K4Mg4As2BiSb (space group No. 107) was studied in optB86b-vdW (remark: doubtful: it includes the strain energy of another functional's geometry), where its energy of mixing from K2Mg2AsBi and K2Mg2AsSb in the P4mm structure equals 0.482 meV/atom.